Calculated properties

WC run on Ga5In2P2As5 (P1), Cd-for-In substitution (next to 4 As), 1 in every 4 substituted finished: calculated widest gap near the Fermi level = 0.256 eV, calculated gap between filled and empty levels = 0.000 eV
HSE06+D3 run on aluminium monoselenide (Cmcm) finished: volume = 25 Å³/atom
HSE06 run on Al6Pd4Nb5Hf (Amm2) finished: calculated band gap = 0.0 eV
r²SCAN run on RbInBiH (R3m), neutral Bi-on-In antisite, 32-atom cell finished: largest shift of a host atom = 0.216 Å
r²SCAN run on Co7Mo2WNb3 (R3m), Ti-for-Mo substitution (8-fold site), 1 in every 8 substituted (remark: doubtful: the average over energy may be far from the value at the Fermi level itself, and can even change the other way) finished: density of states within about 0.4 eV of the Fermi level = 1.178 states/eV per atom
r²SCAN run on ZrAg3KSe4 (P-43m), S-for-Se substitution, 1 in every 16 substituted finished: lattice constant a = 6.470 Å, mean distance from the doped site to its 5 nearest neighbours = 2.653 Å, change in volume per atom = -0.947 %
PBEsol run on Pt2PdTe6, (11-20) film, about 10 Å thick ({10-10} on the underlying hexagonal axes), with Se for the outermost Te finished: mean distance to the nearest neighbour = 2.592 Å, height between the outermost atoms = 8.629 Å, distance from a replaced site to the nearest atom of the rest of the film = 2.525 Å
r2SCAN+D3(BJ) run on PtSTe (C2/m), neutral missing Pt atom, 36-atom cell, μ_i = μ_i(pure element) finished: defect formation energy = 2.6 eV
PBEsol run on GaCu2La2 (P4/mbm), Zn-for-Ga substitution, 1 in every 6 substituted finished: density of states within about 0.4 eV of the Fermi level = 0.774 states/eV per atom
r2SCAN+D3(BJ) run on titanium triselenide (P2_1/m) finished: lattice constant a = 5.309 Å, lattice constant b = 3.548 Å, lattice constant c = 9.240 Å, density = 5.485 g/cm³, mean distance to the nearest neighbour = 2.452 Å, β of the conventional cell = 97.72 °
PBEsol run on TaHfGe (P4/nmm) finished: density of states within about 0.2 eV of the Fermi level = 0.394 states/eV per atom
r2SCAN+SOC run on WNb8 (I4/mmm) finished: density of states within about 0.2 eV of the Fermi level = 1.267 states/eV per atom
PBEsol run on CoMn2O6, Fe-for-Mn substitution in a sheet, 1 in every 8 substituted (remark: doubtful: the moment doesn't fit the electron count, so bands are partly filled on this k-mesh) finished: calculated widest gap near the Fermi level = 0.702 eV, calculated gap between filled and empty levels = 0.000 eV
HSE06 run on RuTaHf2 (110) surface (P4/mmm), 6.8 Å thick layer finished: work function = 4.2 eV
PBEsol run on Cu5Pd5B2 (F-43m), O-for-B substitution, 1 in every 4 substituted finished: density of states within about 0.4 eV of the Fermi level = 0.349 states/eV per atom
PBEsol run on scandium sesquitelluride (10-11) surface (R-3c), 8.9 Å thick layer finished: mean distance to the nearest neighbour = 2.762 Å, distance between the film's outermost nuclei = 8.284 Å, shortest distance between two atoms = 2.716 Å